Simulation summary

Compound	System	Method	Remark	Result
pristine Mo(110)	reaction HfCl4 → HfCl3* + Cl* at a full inhibitor layer of (dimethylamino)trimethylsilane (bound by SiMe3(NMe2) → SiC5H14N* + ½ H2; 2.0 per nm²), surface cell area 1.54 nm²	rev-vdW-DF2//r2SCAN+rVV10	not checked against measurements; other bonds change too; the inhibitors move aside, over an unknown barrier; the top may be a constrained point on the way into the layer	transition-state energy referenced to the reactants at infinite separation -0.11 eV; shift of the transition-state energy by the inhibitor, inhibited less uninhibited surface, each at its best site 2.73 eV
hydroxylated m-ZrO2(-111) with 4.5 × 10¹⁴ bridging OH/cm²	reaction MoCl5 → MoCl4* + Cl* at a full inhibitor layer of butanethiol (bound by BuSH + OH* → C4H9S* + H2O; 3.0 per nm²), less one molecule per cell,, surface cell area 1.33 nm²	r2SCAN+rVV10	not checked against measurements; from a constrained structure, not a true saddle; the true top may be higher	transition-state energy referenced to the reactants at infinite separation -1.23 eV; transition-state energy relative to the adsorbed state 1.06 eV; shift of the transition-state energy by the inhibitor, inhibited less uninhibited surface, each at its best site 1.71 eV
amorphous Si3N4 with 4.3 NH2 and 4.3 NH per nm²	reaction [CH3O3S]* + MoCl5 → Cl* + [CH3O3S]MoCl4 at a full inhibitor layer of methanesulfonic acid (bound by MeSO3H + NH2* → CH3SO3* + NH3; 3.4 per nm²), 1.16 nm² cell	optB88-vdW//r2SCAN+rVV10	not checked against measurements; its edge-sharing tetrahedra may be unusually reactive; one patch of a glass that a learned potential made; the slab has a lower form	transition-state energy referenced to the reactants at infinite separation 1.24 eV; transition-state energy relative to the adsorbed state 2.13 eV; final-state energy with products adsorbed, relative to reactants at infinite separation -0.44 eV; reaction energy from the separated reactants to the separated products 0.66 eV
amorphous SiO2 with 4.1 OH/nm²	reaction O-H* + RuO4 → O-RuO3(OH)* at a full inhibitor layer of pivalic acid (bound by tBuCOOH + OH* → C5H9O2* + H2O; 2.8 per nm²), less one molecule per cell,, surface cell area 1.45 nm²	r2SCAN+rVV10	not checked against measurements; one patch of a glass that a learned potential made; the slab has a lower form	transition-state energy referenced to the reactants at infinite separation 0.77 eV; transition-state energy relative to the adsorbed state 1.34 eV; shift of the transition-state energy by the inhibitor, inhibited less uninhibited surface, each at its best site 0.14 eV; final-state energy with products adsorbed, relative to reactants at infinite separation 0.53 eV
pristine Ru(0001)	reaction Hf(NMe2)4 → Hf(NMe2)3* + NMe2* (Hf(NMe2)4 = tetrakis(dimethylamido)hafnium) at a full inhibitor layer of benzaldehyde (bound by benzaldehyde → C7H5O* + ½ H2; 2.5 per nm²), surface cell area 1.57 nm²	optB88-vdW//r2SCAN+rVV10	not checked against measurements; an unconfirmed saddle; the inhibitors move aside, over an unknown barrier	transition-state energy referenced to the reactants at infinite separation 1.05 eV; transition-state energy relative to the adsorbed state 2.15 eV; shift of the transition-state energy by the inhibitor, inhibited less uninhibited surface, each at its best site 3.62 eV
amorphous Al2O3 with 7.2 OH per nm²	reaction O-H* + MoCp2H2 → O-MoH2(C5H5)* + CpH (MoCp2H2 = bis(cyclopentadienyl)dihydridomolybdenum) at a full inhibitor layer of bis(dimethylamino)dimethylsilane (bound by SiMe2(NMe2)2 + H* → SiC4H12N* + C2H7N; 1.8 per nm²), less one molecule per cell,, 1.11 nm² cell	HSE06-D3(BJ)//r2SCAN+rVV10	not checked against measurements; one patch of a glass that a learned potential made; the slab has a lower form	transition-state energy referenced to the reactants at infinite separation 1.03 eV; transition-state energy relative to the adsorbed state 2.28 eV; shift of the transition-state energy by the inhibitor, inhibited less uninhibited surface, each at its best site 0.38 eV; final-state energy with products adsorbed, relative to reactants at infinite separation 0.44 eV; reaction energy from the separated reactants to the separated products 0.78 eV
pristine W(110)	reaction [C5H14NSi]* + AlCl3 → Cl* + [C5H14NSi]AlCl2* at a full inhibitor layer of (dimethylamino)trimethylsilane (bound by SiMe3(NMe2) → SiC5H14N* + ½ H2; 2.0 per nm²), surface cell area 1.48 nm²	optB88-vdW//r2SCAN+rVV10	not checked against measurements; a higher saddle may lie on the way; from a constrained structure, not a true saddle	transition-state energy referenced to the reactants at infinite separation 0.48 eV; transition-state energy relative to the adsorbed state 2.02 eV
amorphous silicon oxycarbide with 9% C and no H (modelled as Si42C10O64)	reaction Si-O + HCl → Si-Cl + H-O of one molecule with one Si-O bond, at one 1.67 Å bond picked as typical, with the attacked Si bonded to 3 O and 1 C, and the leaving O to 2 Si at an angle of 131° to the bond	rev-vdW-DF2 on r2SCAN+rVV10 geometries	barely checked against measurements; the glass is a bond-switching model; probably about 0.2 eV too low, to judge by coupled cluster on molecules	energy of the transition state with respect to the separated reactants (free molecule and glass) 1.70 eV; ΔE‡ relative to the molecule's lowest minimum beside the bond 2.21 eV
amorphous HfO2 with 6.7 OH/nm²	reaction O-H* + HfCp(NMe2)3 → O-Hf(C5H5)(NMe2)2* + HNMe2 (HfCp(NMe2)3 = (cyclopentadienyl)tris(dimethylamido)hafnium) at a full inhibitor layer of trimethoxy(propyl)silane (bound by Si(nPr)(OMe)3 + H* → SiC5H13O2* + CH4O; 2.5 per nm²), surface cell area 1.19 nm²	HSE06-D3(BJ)//r2SCAN+rVV10	not checked against measurements; from a constrained structure, not a true saddle; one patch of a glass that a learned potential made	transition-state energy referenced to the reactants at infinite separation 3.59 eV; transition-state energy relative to the adsorbed state 4.33 eV; shift of the transition-state energy by the inhibitor, inhibited less uninhibited surface, each at its best site 5.34 eV
OH-covered Cu2O(100) (5.6 bridging OH per nm²), a model for native Cu oxide	reaction HfI4 → HfI3* + I* (with one of the surface's OH pulled off it and onto the Hf in the product's settled form), surface cell area 1.43 nm²	HSE06-D3(BJ)//r2SCAN+rVV10	r2SCAN+rVV10 missed its lab check on barriers; a lower path may exist; the saddle covers only part of the step	transition-state energy referenced to the reactants at infinite separation -1.91 eV
amorphous InGaZnO4 with 6.9 OH/nm²	reaction O-H* + Ru(EtCp)2 → O-Ru(EtCp)* + EtCpH (Ru(EtCp)2 = bis(ethylcyclopentadienyl)ruthenium) at a full inhibitor layer of butanethiol (bound by BuSH + OH* → C4H9S* + H2O; 5.2 per nm²), surface cell area 1.16 nm²	HSE06-D3(BJ)//r2SCAN+rVV10	not checked against measurements; from a constrained structure, not a true saddle; one patch of a glass that a learned potential made; the slab has a lower form	transition-state energy referenced to the reactants at infinite separation 6.01 eV; transition-state energy relative to the adsorbed state 6.73 eV; shift of the transition-state energy by the inhibitor, inhibited less uninhibited surface, each at its best site 5.29 eV
TiN(100) (clean surface)	reaction [C5H4N]* + Ru(tmm)(CO)3 → [C5H4N]Ru(tmm)(CO)2* + CO (Ru(tmm)(CO)3 = tricarbonyl(trimethylenemethane)ruthenium) at a full inhibitor layer of pyridine (bound by pyridine → C5H4N* + ½ H2; 4.5 per nm²), surface cell area 1.78 nm²	rev-vdW-DF2//r2SCAN+rVV10	not checked against measurements; from a constrained structure, not a true saddle	transition-state energy referenced to the reactants at infinite separation 6.52 eV
pristine Cu(111)	reaction [C2H3O2]* + Hf(MeCp)2Me(OMe) → Me* + [C2H3O2]Hf(MeCp)2(OMe)* (Hf(MeCp)2Me(OMe) = methoxo(methyl)bis(methylcyclopentadienyl)hafnium) at a full inhibitor layer of acetic acid (bound by AcOH → C2H3O2* + ½ H2; 6.7 per nm²), less one molecule per cell,, surface cell area 1.48 nm²	rev-vdW-DF2//r2SCAN+rVV10	not checked against measurements; an unconfirmed saddle	transition-state energy referenced to the reactants at infinite separation 0.92 eV; transition-state energy relative to the adsorbed state 1.50 eV
pristine Co(0001)	reaction MoO2Cl2 → MoOCl2* + O* at a full inhibitor layer of acetylacetone (enol) (bound by Hacac → C5H7O2* + ½ H2; 2.7 per nm²), surface cell area 1.47 nm²	r2SCAN+rVV10	not checked against measurements; the inhibitors move aside, over an unknown barrier; the top may be a constrained point on the way into the layer	transition-state energy referenced to the reactants at infinite separation -0.12 eV; shift of the transition-state energy by the inhibitor, inhibited less uninhibited surface, each at its best site 1.88 eV
amorphous Ta2O5 with 4.7 OH/nm²	reaction O-[C3H9Si]* + MoO2Cl2 → O-MoOCl2(O[C3H9Si])* at a full inhibitor layer of (dimethylamino)trimethylsilane (bound by SiMe3(NMe2) + H* → SiC3H9* + C2H7N; 3.9 per nm²), less one molecule per cell,, surface cell area 1.27 nm²	r2SCAN+rVV10	not checked against measurements; one patch of a glass that a learned potential made; the slab has a lower form	transition-state energy referenced to the reactants at infinite separation 1.20 eV; transition-state energy relative to the adsorbed state 2.01 eV; final-state energy with products adsorbed, relative to reactants at infinite separation -0.45 eV
hydrogenated amorphous silicon nitride (SiN:H) with 20% H (modelled as Si44N62H26)	reaction Si-N + H2S → Si-SH + H-N of one molecule with one Si-N bond, lowest found in a search over such bonds	rev-vdW-DF2 on r2SCAN+rVV10 geometries	barely checked against measurements; the glass is a bond-switching model; probably about 0.2 eV too low, to judge by coupled cluster on molecules; includes a lasting rearrangement of the glass	energy of the transition state with respect to the separated reactants (free molecule and glass) 0.20 eV